| Compound | Case | Method | Remark | Result |
|---|---|---|---|---|
| *Ta(CH3O)5 → *Ta(CH3O)4 + *CH3O on the Al-terminated (110) facet of Al3Ta | - | harmonic transition-state theory on optB88-vdW//rev-vdW-DF2 | the same calculation in rev-vdW-DF2 missed its lab check on barriers; no saddle, as the path falls straight to the products | log10 k_fwd (s⁻¹) at 200 °C 7.0; log10 k_fwd (s⁻¹) at 300 °C 7.8; log10 k_fwd (s⁻¹) at 400 °C 8.3; log10 of the reverse reaction rate per site in s⁻¹ at unit coverages and 300 °C 6.8; reactive sticking coefficient at 300 °C (log10) 0.0 |
| HF2⁻ attack on the H-rich nitride or polysilazane model cluster SiH3-NHSiH3 in water with rupture of the Si–N bond | 3 added explicit waters, c(etchant) = 1 mol/L, along the associative path | LC-ωPBE-D3(BJ)/SMD//B3LYP-D4 | this method missed its lab check; the change with temperature is unreliable; ωB97M-V's Si-N barriers are far below those from measured etch rates | log10(k_Eyring/s⁻¹) per bond at 80 °C with 1 mol/L etchant 4.6 |
| hydroxylated m-HfO2(-111) (2.3 terminal OH nm⁻², 2.3 bridging OH nm⁻²) | reaction O-H* + Zr(NMe2)4 → O-Zr(NMe2)3* + HNMe2 (first ligand exchange), periodic surface cell, 1.31 nm² | RPBE//r2SCAN+rVV10 | not checked against measurements | binding energy before reaction (negative if bound) 0.83 eV; overall reaction energy, from separated reactants to separated products -0.91 eV; energy of reaction from isolated reactants to adsorbed products, before any product desorbs 0.39 eV |
| clean ruthenium (0001) surface | inhibitor layer of 1,3-dimethylimidazol-2-ylidene (bound by IMe → C5H7N2* + ½ H2), simulation cell cross-section 1.57 nm² | r2SCAN+rVV10 | this method missed its lab check on layers' densities and losses | differential reaction energy per molecule between coverages of 3.8 and 4.4 nm⁻² 0.97 eV |
| amorphous InGaZnO4 (cooled at 3 K/ps) | O atom (bonded to 3 Ga; 2.69 Å from the defect) at an O vacancy holding one H (charge -1; as H on metal; the missing O was bonded to 2 Ga and 2 Zn; nearest metals Zn at 1.3 Å, Zn at 1.6 Å, Ga at 2.3 Å, In at 2.8 Å and Ga at 3.2 Å) | LAK on r2SCAN geometries | such values missed their lab check; a learned potential made the glass; it may ionize in a larger cell; metals trap two of the electrons, and in HSE06 such forms are almost never as stable as charge +1 | oxygen-17 quadrupolar coupling C_Q 5.48 MHz |
| partially I-substituted Ge(111):H (one H per top Ge atom, 0.8 H nm⁻² exchanged for I) | 1.25 nm^2 surface supercell | RPBE//r2SCAN+rVV10 | r2SCAN+rVV10 missed its lab check on level shifts | vacuum-level shift ΔE_vac from the unmodified surface, with the slab-interior potential as reference 0.25 eV |
| monoclinic ZrO2 (P21/c) alloyed with Sc and Ta at 3.12% and 3.12% of the metal sites, respectively | 0 GPa, Zr30ScTaO64 quasirandom supercell, single configuration | PBEsol | not checked against measurements | relative energy (polar Pca2_1 phase = 0) -53.6 meV per formula unit |
| porous organosilicate glass (SiCOH) with two methyl groups to three Si (modelled as Si27C18O45H54) | reaction Si-CH3 + NH3 → Si-NH2 + CH4 of one molecule with one Si-CH3 bond, at one 1.84 Å bond picked as typical, with the attacked Si bonded to 3 O and 1 C, and the leaving C to 3 H and 1 Si at angles of 109°, 111° and 112° to the bond | r2SCAN+rVV10 | the glass is a bond-switching model | zero-point energy correction to the pre-reaction complex energy (relative to the free gas and the empty glass) 0.04 eV; ΔZPE‡ relative to the separated gas molecule and glass host -0.05 eV; ZPE correction to the reaction energy (relative to the free gas and the empty glass, by-product removed to the gas phase) -0.01 eV |